Computed values

Formula & Space group & System & Method & Remark & Density of states N(E) averaged over approximately E_F ± 0.4 eV [states/eV per atom] \\
\hline
wolfram & - & Ti at a substitutional site, 1 in every 32 substituted & DFT-PBE & - & 0.441 \\
ZrMn4Al8 & I4/mmm & - & TPSS & - & 0.607 \\
Re7B3 & P6_3mc & neutral vacancy on the B sublattice, supercell size: 40 atoms & DFT-PBE & - & 0.534 \\
tantalum disilicide & P3_212 & As atom occupying a Si lattice site, 1 in every 18 substituted & DFT-r2SCAN & - & 0.282 \\
Sc2SeTe2 & P-6m2 & neutral vacancy on the Sc sublattice (3-fold site), supercell size: 35 atoms & DFT (LDA) & doubtful & 0.124 \\
Cu2Al5 & P-1 & Sn atom occupying an Al lattice site (next to 8 Al and 4 Cu), 1 in every 25 substituted & DFT (LDA) & - & 0.328 \\
Hf3Ni2Si3 & Cmcm & - & DFT-PBE & - & 0.483 \\
LaRu2Cd2B & P4/mmm & Ir atom occupying a Ru lattice site, 1 in every 8 substituted & DFT-r2SCAN & - & 0.579 \\
LiCdPtSn & F-43m & neutral vacancy on the Pt sublattice, supercell size: 32 atoms & DFT (LDA) & - & 0.260 \\
B1 zirconium mononitride & - & P atom occupying a N lattice site, 1 in every 16 substituted & DFT-PBE & - & 0.314 \\
Ru2Cl3Br3 & Amm2 & - & DFT (LDA) & - & 0.620 \\
CoAgAl4 & R-3m & Pd atom occupying a Co lattice site, 1 in every 4 substituted & DFT-PBE & - & 0.464 \\